Calculated properties

Compound, Space group, System, Theory, Calculated lowest direct band-gap energy E_dir [eV]
ordered Ga₀.₅Al₀.₅N(110), P4/mmm, 6.2 Å thick, PBE0@PBE, 3.181
La₂GeBr₂, R-3m, "2D sheet, 1 layer thick", PBE0@PBE, 1.510
HfWO₄(100), Pmn2₁, 6.1 Å thick, LDA, 0.260
Ga3Al2P4As, Cm, "(010) surface, 3.9 Å film", PBEsol, 2.023